Calculated properties

r2SCAN meta-GGA run on HfPtAg in I4mm (remark: without LO-TO splitting) finished: top optical phonon = 185 cm-1
r2SCAN meta-GGA run on BaSrPt in I4mm, with the lattice vectors of BaSrCu finished: density of states within about 0.2 eV of the Fermi level = 0.597 states/eV per atom, Drude plasma energy (along c) = 2.438 eV
HSE06 hybrid DFT run on ordered Mg0.5Cd0.5SiSb2 in I-4 finished: calculated band gap = 1.30 eV
r2SCAN meta-GGA run on Ga4Al2Sb3As3 in P-4m2 finished: mean electron mass = 0.06 m_e